{"formula": "MgCp2 adsorbed on a free monolayer of WS2", "case": "0.72 intact molecules per nm²", "xc": "r2SCAN+rVV10", "smallest interatomic distance between non-bonded adsorbate C and surface S atoms [Å]": 3.32}